DFT results

* O₂/F-terminated TiN(111), the F filling every site of the would-be next N layer, coverage 1.08 per nm², intact: vdW-DF2 (remark: an idealized termination; a bond of the surface opens) shortest O_ads–Ti_surf bond distance 2.06 angstrom